With PBEsol on r²SCAN geometries, we obtain for Mg substituted at the Ru position in non-crystalline Ru50Zr50 (mean over sites) (remark: not checked against measurements; a learned potential made the glass; some hops differ from the host atom's; sites were chosen for an easy hop of the host's atom) a vacancy binding energy, Eb, with a neighbouring Ru vacancy (positive if attractive) of -0.13 eV.